## AlF3 (Cmcm)
HSE06 results
calculated bandgap: 10.3 eV
lab value: AlF3 (R-3c): band gap 11.0 eV (approximate value)

## Ag2F8Pt (C2/m)
r2SCAN shifted to the HSE06 gap results
calculated onset energy in excess of the band gap Eg: 0.22 eV
lowest photon energy with direct absorption coefficient α_dir ≥ 10 μm⁻¹: 2.22 eV
α_direct at λ = 589 nm: 0.00 per μm
ideal solar cell efficiency η (thickness L = 0.5 μm, direct absorption): 16.7 %